Calculated properties

- MoGeAs [P4/nmm]: rSCAN formation energy from the elements 0.0 eV atom⁻¹
- ZrNbAl₄ [F4̄3m, #216]: PBEsol+DMFT long-time d-shell moment in the paramagnet (maximum over sites) 0.079 Bohr magnetons, max. instantaneous d moment 1.746 Bohr magnetons, mass enhancement m*/m 1.044
- TiMoN₂ [Pmmn, #59]: r2SCAN+rVV10 average DOS within approximately ±0.2 eV of the Fermi level 0.182 states/eV per atom
- BaSr₃Au₄Sn₂ [C2, #5]: SevenNet-l3i5 (machine-learned potential) Hill-averaged shear modulus G_H 11.54 GPa, Young's modulus (Voigt–Reuss–Hill average) 31.56 GPa, Γ-point frequency of the computational cell's topmost phonon branch 105.6 cm⁻¹, ΔH_mix relative to Ba₂Au₂Sn (Immm) and Sr₂Au₂Sn (Immm) 4.030 meV per atom, isotropic Poisson ratio (VRH) 0.367, isotropic aggregate V_P 2.617 km/s
- Ga₃Al₃TeSe₂S₃ [P31m, #157], biaxially strained by +2% in the (0001) plane: PET-OMat-S+D3(BJ) (machine-learned potential) total energy per atom referenced to zero strain 6.774 meV per atom, average in-plane stress (σ_xx + σ_yy)/2 (tensile > 0) 2.205 GPa
- NbFe2In [Fm-3m], -1% biaxial strain in the (110) plane: revTPSS V/N 14 A^3/atom
- NaBeSb [P6₃/mmc, #194]: HSE06 calculated electronic band gap 1.5 eV
- Nb₂Ga [I4/mmm, #139]: HSE06 calculated electronic band gap 0.0 eV